## Co(001) [Fm-3m, cubic], 8.7 Å slab
DFT-PBEsol results
magnetic moment: 1.71 Bohr magnetons per atom